{"compound": "amorphous In-Zn oxide (In:Zn = 1:3)", "system": "O atom (neighbours Zn at 1.91 Å (which has 4 O), Zn at 1.93 Å (4 O), In at 2.15 Å (4 O); 3.33 Å from the defect) at an O vacancy holding one H (charge -1; as H on metal; the missing O was bonded to 3 In and 1 Zn; nearest metals In at 1.6 Å, In at 2.0 Å, Zn at 2.3 Å, In at 2.7 Å and In at 3.6 Å)", "method": "LAK on r²SCAN geometries", "remark": "such values missed their lab check; a learned potential made the glass; it may ionize in a larger cell; metals trap two of the electrons, and in HSE06 such forms are almost never as stable as charge +1", "¹⁷O QCC (C_Q) [MHz]": 4.34, "η (EFG)": 0.67}
{"compound": "the reaction SiCl4* → SiCl3* + Cl* on Si-terminated PtSi(011) (axes b < a < c) precovered with 3.8 CH3 per nm²", "system": "1.58 nm² cell", "method": "optB88-vdW//rev-vdW-DF2", "remark": "the same calculation in rev-vdW-DF2 missed its lab check on clean surfaces' barriers; the saddle is mainly another motion than the bond's breaking; it binds differently on the clean surface", "TS energy shift, covered minus clean surface, gas-referenced [eV]": -0.19}
{"compound": "reaction Mo(CH2CHCH2)Cp(CO)2* + O* → MoCp(CO)2* + CH2CH(CH2)O* on Mo(110) precovered with 9.1 O per nm²", "system": "slab area 1.75 × 10⁻¹⁴ cm² per cell", "method": "optB88-vdW//rev-vdW-DF2", "remark": "the same calculation in rev-vdW-DF2 missed its lab check on clean surfaces' barriers; the barrier may be too high, as the path starts above the reactants' lowest state; the layer rearranges into a higher form than its reference, and a lower one may exist; the barrier may be too low, as DFT didn't follow the whole path; DFT didn't follow the whole path", "barrier height from the separately adsorbed reactants [eV]": 1.86}
{"compound": "aqueous cleavage of the Si-O bond of Si(OH)2-O in the ring Si(OH)2O(SiH2O) (a cluster model of strained SiO2) by HF2⁻ with NH4⁺", "system": "associative mechanism, 3 additional explicit waters, preformed etchant complex at 1 mol/L", "method": "r²SCAN-D4/SMD//B3LYP-D4", "remark": "this method missed its lab check; the change with temperature is unreliable", "log10 of the Eyring rate constant per bond (s⁻¹) at 80 °C and 1 M preassociated etchant": 8.8}
{"compound": "amorphous phase of In-Ga-Zn-O with 1:3:2 cation stoichiometry", "system": "O atom (bonded to 2 Ga and 1 Zn; 2.87 Å from the defect) at an O vacancy holding one H (charge -1; as H on metal; the missing O was bonded to 2 Ga and 2 Zn; nearest metals Ga at 1.8 Å, Zn at 2.2 Å, Ga at 2.4 Å, Zn at 3.3 Å and Ga at 3.6 Å)", "method": "r2SCAN", "remark": "such values missed their lab check; a learned potential made the glass; metals trap two of the electrons, and in HSE06 such forms are almost never as stable as charge +1", "¹⁷O QCC (C_Q) [MHz]": 4.71, "η (EFG)": 0.67}
{"compound": "β-gallium oxide", "space_group": "C2/m", "system": "complex formed by zirconium replacing gallium and lithium replacing gallium, charge state 0, total spin 1/2, Ga sites with CN = 4 (avg. Ga–O 1.84 Å) and CN = 6 (avg. 2.00 Å), point group ≈ C1", "method": "PBEsol on HSE06 geometries", "total spin population on the Ga atoms [electrons]": -0.02, "total spin population on the Li atoms [electrons]": 0.00, "total spin population on the O atoms [electrons]": 1.02, "total spin population on the Zr atoms [electrons]": 0.00}
{"compound": "gas-phase reaction [InMeCl2]2 → 2 InMeCl2", "method": "a collision-limit estimate on CCSD(T)//PBE0-D3(BJ)", "remark": "not checked against measurements", "upper-limit estimate of log10(k∞ / s⁻¹) at T = 200 °C": 4.7, "upper-limit estimate of log10(k∞ / s⁻¹) at T = 300 °C": 7.2, "upper-limit estimate of log10(k∞ / s⁻¹) at T = 400 °C": 9.0}
{"compound": "bare monoclinic HfO2(001)", "system": "F atom (in ClF; bonded to Cl) of reacted ClF3 (split into ClF (on O) and 2 × F (on Hf)), coverage 0.95 per nm²", "method": "r²SCAN ΔSCF on r²SCAN+rVV10 geometries", "remark": "its lab check passed, but had no case like this; the surface is metastable, as it has a lower form; other products may be lower; less sure, as electrons probably drifted into a level that the hole pulls down", "binding energy Eb of the fluorine 1s level with respect to the vacuum level of the surface without adsorbates (calibrated to one measured line) [eV]": 689.88}
{"compound": "amorphous In-Zn-O with In:Zn = 5:1", "system": "O atom (bonded to 3 In and 1 Zn; to 4 In without the defect; 3.18 Å from the defect) at interstitial H (charge -1; as H on metal; nearest metals In at 1.9 Å, In at 1.9 Å, In at 3.2 Å, In at 3.2 Å and In at 3.5 Å)", "method": "r2SCAN", "remark": "not checked against measurements; a learned potential made the glass; usually not the lowest form at this charge; includes a lasting rearrangement of the glass; without the cell's charged background, about 0.2 eV higher per unit of positive charge; with the core hole its sign may differ", "initial-state oxygen 1s core-electron binding energy minus its mean value in the film without defects [eV]": -0.23, "O 1s binding energy shift in the initial-state approximation, relative to the same atom without the defect [eV]": -0.25}
{"compound": "Si monovacancy near the interface between SiO₂ and Si(111)", "system": "1.5 Å deep on the Si side of interface 2, 4 Si bonds at the site", "method": "HISS", "remark": "one site in one model; includes a wider rearrangement of the stack; the carrier is trapped on other atoms nearby; the same calculation in HSE06 missed its lab check", "(0/-1) charge transition level above the Si VBM [eV]": 1.26}
{"compound": "nickel disilicide (NiSi₂)", "space_group": "Fm3̄m", "system": "F at a vacancy trap on the Si sublattice, F coordination: 1 Si + 1 Ni", "method": "PBEsol on rescaled r²SCAN geometries", "remark": "not checked against measurements", "interstitial F–vacancy binding energy without zero-point correction (positive = attractive) [eV]": 0.92, "zero-point-corrected vacancy binding energy E_bind of interstitial F (ZPE from r2SCAN, positive when binding is favorable) [eV]": 0.89}
{"compound": "rutile titanium dioxide", "space_group": "P4₂/mnm", "system": "yttrium replacing titanium, charge 0, spin 1/2, about C1 symmetry, nucleus: O with 2 Ti at 1.89 to 1.90 Å and 1 Y at 2.18 Å, 2.67 Å from the atom with the most spin", "method": "r²SCAN on HSE06 geometries", "quadrupolar coupling constant χ of oxygen-17 [MHz]": -1.40, "spin density integrated over the atom's Voronoi cell [electrons]": 0.032}
{"compound": "amorphous phase of In-Ga-Zn-O with 2:1:3 cation stoichiometry", "system": "O atom (bonded to 1 Ga and 3 Zn; 3.24 Å from the defect) at an O vacancy holding one H (charge -1; as H on metal; the missing O was bonded to 3 In; nearest metals In at 2.1 Å, In at 2.6 Å, In at 2.6 Å, Ga at 2.6 Å and Ga at 3.1 Å)", "method": "LAK on r²SCAN geometries", "remark": "such values missed their lab check; a learned potential made the glass; the structure isn't a minimum in HSE06; it may ionize in a larger cell; metals trap two of the electrons, and in HSE06 such forms are almost never as stable as charge +1", "¹⁷O QCC (C_Q) [MHz]": -1.22}
{"compound": "second intermediate state on the reaction path for Ge–O bond rupture by H₃PO₄ in water-solvated Ge(OH)₃-OGe(OH)₃ (cluster model for GeO₂)", "system": "4 further explicit waters, etchant at 1 mol/L, associative path; at this point: adduct", "method": "B3LYP-D4/C-PCM", "interatomic distance r(Ge-O) for the bond to the departing group [Å]": 2.074}
{"compound": "reaction Mo(PF₃)₃* → Mo(PF₃)₂* + PF₃* on Mo/Si-terminated tetragonal MoSi₂(110)", "method": "harmonic transition-state theory on optB88-vdW//rev-vdW-DF2", "remark": "the same calculation in rev-vdW-DF2 missed its lab check on barriers; a ligand is bound by another atom than usual; no saddle, and the path may rise further", "log10 of the forward rate constant in s⁻¹ at 200 °C": 11.3, "log10 of the forward rate constant in s⁻¹ at 300 °C": 11.5, "log10 of the forward rate constant in s⁻¹ at 400 °C": 11.7, "log10 of the backward rate constant in site⁻¹ s⁻¹ at 300 °C and unit coverages": 12.1}
{"compound": "Al dangling bond (backed by three N) with added NH2 near the interface of Si3N4 on the polar faces of Al0.25Ga0.75N", "system": "0.7 Å into Al₀.₂₅Ga₀.₇₅N from its metal-face (0001) plane, which forms interface 1 with Si₃N₄", "method": "HSE06", "remark": "one site in one model; the site was built around H, so may be tight; a lower structure may be missing; its depth differs with its charge; not checked against measurements", "free-radical NH₂ binding energy (positive for binding), total charge 0 unchanged [eV]": 3.51, "NH₂ binding energy (positive = bound), free-radical reference, Fermi level at the top of the Al₀.₂₅Ga₀.₇₅N valence band [eV]": 0.31, "energy to remove the bound NH₂ as a free radical, with EF at mid-gap of Al₀.₂₅Ga₀.₇₅N [eV]": 2.17, "NH₂ binding energy (positive = bound), free-radical reference, Fermi level at the bottom of the Al₀.₂₅Ga₀.₇₅N conduction band [eV]": 3.51}
{"compound": "HZO (HfZrO₄)", "space_group": "Pc", "system": "hafnium vacancy, spin-polarized, total moment 0 μB at charge state -2 and 1 μB at charge state -3, not the lowest-energy structure but a metastable one at charge state -3", "method": "HISS", "remark": "a lower electronic state was found; one charge is never the lowest (negative U); one vibration describes it poorly; the host also self-traps holes; such barriers missed their lab check, and real ones can be far lower", "classical hole capture barrier at charge -3 from the configuration coordinate diagram [eV]": 0.53}
{"compound": "ruthenium aluminide (RuAl)", "space_group": "Pm3̄m", "system": "C atom adsorption on the (110) surface, unreconstructed vicinal (5 4 1̄) surface, steps along [11̄1], terrace width 10.9 Å, one C per 10.3 Å of step length, C at a mid-terrace site coordinated to 2 terrace Ru", "method": "PBEsol", "remark": "converged only to about 0.04 eV", "work function change relative to the clean surface [eV]": 0.13}
{"compound": "diamond-cubic germanium", "space_group": "Fd3̄m", "system": "carbon-vacancy complex, minimum-energy configuration at every charge state", "method": "r2SCAN", "remark": "the spin is unsure", "algebraically smallest eigenvalue of Pij, the elastic dipole tensor, in the 0 charge state (positive if the crystal expands) [eV]": -24.4, "second-largest principal component of the elastic dipole tensor for charge state 0 (positive if the defect expands the lattice) [eV]": -15.6, "maximum eigenvalue of the elastic dipole tensor Pij for q = 0 (positive = expansive) [eV]": -2.1}
{"compound": "tungsten disilicide (WSi₂)", "space_group": "I4/mmm", "system": "W_Si antisite paired with an Si interstitial, lowest-energy configuration found", "method": "PBEsol + dilute-defect thermodynamics", "remark": "not checked against measurements; may not be converged with the cell's size", "effective formation energy at 300 °C in the stoichiometric crystal [eV]": 9.46, "effective formation energy at 300 °C with 0.2 at.% excess Si [eV]": 11.46, "effective formation energy at 300 °C with 0.2 at.% excess W [eV]": 6.20}
{"compound": "θ-TaN(0001), with a full layer of NH in the places of the next N", "system": "reaction N-Ta(NtBu)(NEt2)2* + H → N-Ta(NtBu)(NEt2)(NEtCHMe)* + H2 (hydrogen abstraction by a radical; following N-H* + Ta(NtBu)(NEt2)3 → N-Ta(NtBu)(NEt2)2* + HNEt2; the grafted Ta is bonded to one N of the surface), 0.89 nm² cell", "method": "rev-vdW-DF2//r²SCAN+rVV10", "remark": "not checked against measurements; its electronic state is in doubt; no saddle was found; the path ends above the lowest product, and the step's own rise may be far lower", "overall kinetic barrier for reaction and desorption (largest cumulative climb between any state and a later one) [eV]": 0.04}
{"compound": "amorphous In-Ga-O with In:Ga = 1:5", "system": "O atom (neighbours Ga at 1.86 Å (which has 4 O), Ga at 1.92 Å (5 O), In at 2.03 Å (5 O); 2.39 Å from the defect) at interstitial H (charge -1; as H on metal; nearest metals Ga at 1.6 Å, Ga at 2.1 Å, In at 2.9 Å, Ga at 3.0 Å and Ga at 3.0 Å)", "method": "LAK ΔSCF on r²SCAN geometries", "remark": "not checked against measurements; a learned potential made the glass; usually not the lowest form at this charge; without the cell's charged background, about 0.2 eV higher per unit of positive charge", "O 1s XPS binding energy shift vs. the mean over O atoms in the defect-free film [eV]": -0.49}
{"compound": "a-InGaZnO₄ obtained at a quenching rate of 270 K ps⁻¹", "system": "O atom (bonded to 2 Ga and 2 Zn; 3.17 Å from the defect) at an O vacancy with one H 2.1 Å away (charge -1; as H on metal; the missing O was bonded to 1 Ga and 3 Zn; the metals nearest to the vacant site are Ga at 1.7 Å, Zn at 1.8 Å, Zn at 2.0 Å, Zn at 2.6 Å and Zn at 2.7 Å)", "method": "LAK on r²SCAN geometries", "remark": "such values missed their lab check; a learned potential made the glass; it may ionize in a larger cell; metals trap two of the electrons, and in HSE06 such forms are almost never as stable as charge +1; includes a lasting rearrangement of the glass", "¹⁷O QCC (C_Q) [MHz]": 3.05}
{"compound": "β-Ga2O3 (C2/m) with Y on 8.33% of the Ga sites (3.2×10²¹ cm⁻³)", "system": "periodic array of neutral dopants, site beside 6 O, at the undoped r2SCAN lattice, no spin-orbit coupling", "method": "TASK on r²SCAN geometries", "remark": "not checked against measurements", "VBM shift upon doping, with host-core alignment [eV]": -0.056, "remaining spectral weight at the top of the valence band [%]": 87, "Y character of the VBM [%]": 0.7, "EC(doped) − EC(undoped) with the host cores aligned [eV]": 0.264, "spectral weight retained by the conduction band edge [%]": 87, "fraction of the conduction band edge state on yttrium [%]": 1.7}